We ran r2SCAN+rVV10 on the band of the torsion of SH bonded to Mo (mixed with the Mo-S stretch of SH bonded to Mo; one mode per cell) at the reacting site after the step O-MoOCl3* + H2S → O-MoOCl2(SH)* + HCl (earlier: MoOCl4 binds at O-H and loses Cl as HCl) on hydroxylated α-cristobalite SiO₂(101) (single silanols, 4.9 OH/nm²) (A_cell = 1.6 nm²) (remark: such values missed their lab check in r2SCAN+rVV10; the product may have lower forms; less sure, as it couples to atoms that were held) and found that its harm. freq. is 416 1/cm.